Zn2SnSb3 (Cc)
functional: r2SCAN+rVV10
(ρλ)_max (worst transport axis): 31.2 ×10⁻¹⁶ Ω m²

Mn2TiSi (P4/mmm)
functional: r²SCAN
(ρλ)_max (worst transport axis): 14.3 ×10⁻¹⁶ Ω m²
current spin polarisation P: 11 %

Ac3Os2O10 (C2/m)
functional: r²SCAN
(ρλ)_max (worst transport axis): 456 ×10⁻¹⁶ Ω m²

Co2RhSe6 (C2/m)
functional: r²SCAN
(ρλ)_max (worst transport axis): 145 ×10⁻¹⁶ Ω m²

La3Ir (Pnma)
functional: r²SCAN
(ρλ)_max (worst transport axis): 30.9 ×10⁻¹⁶ Ω m²
current spin polarisation P: 14 %

Cr3Co3B4 (Amm2)
functional: r²SCAN
(ρλ)_max (worst transport axis): 18.2 ×10⁻¹⁶ Ω m²
current spin polarisation P: -4 %

SrPtZn2Al (Imm2)
functional: r²SCAN
(ρλ)_max (worst transport axis): 26.6 ×10⁻¹⁶ Ω m²

Ti2NiCu (P4/mmm)
functional: r²SCAN
(ρλ)_max (worst transport axis): 17.2 ×10⁻¹⁶ Ω m²

Y8Rh5C12 (C2/m)
functional: r²SCAN
(ρλ)_max (worst transport axis): 74.8 ×10⁻¹⁶ Ω m²

Ti2PtIn (P4/mmm)
functional: r²SCAN
(ρλ)_max (worst transport axis): 20.6 ×10⁻¹⁶ Ω m²

ScZnGa5 (P4/mmm)
functional: r²SCAN
(ρλ)_max (worst transport axis): 12.7 ×10⁻¹⁶ Ω m²

CaLa6In5 (Immm)
functional: r²SCAN
(ρλ)_max (worst transport axis): 42.6 ×10⁻¹⁶ Ω m²

YAu6Ga2 (C2/m)
functional: r²SCAN
(ρλ)_max (worst transport axis): 17.0 ×10⁻¹⁶ Ω m²

Sr3Ir2Ge4 (C2/m)
functional: r²SCAN
(ρλ)_max (worst transport axis): 123 ×10⁻¹⁶ Ω m²

Hf5Si3 (P63/mcm)
functional: r²SCAN
(ρλ)_max (worst transport axis): 30.0 ×10⁻¹⁶ Ω m²

Nb2GaC (R-3m)
functional: r²SCAN
(ρλ)_max (worst transport axis): 12.5 ×10⁻¹⁶ Ω m²